Within r2SCAN+rVV10, Pb(Sn) in SnFeAg2Se4 (Pmn2_1, no. 31) (1 in 4) is found to have a net spin magnetic moment per cell of 0.004 Bohr magnetons and a maximum spin magnetic moment on a single atom of 3.493 Bohr magnetons.